DFT results

[DFT-PBEsol] BiSrAs (Cmcm): E_f = -0.7 eV atom⁻¹
[DFT-PBEsol] KSrZr2O6 (P4/mmm): lowest ω_opt(Γ) (< 0 if imaginary) = -50.70 cm⁻¹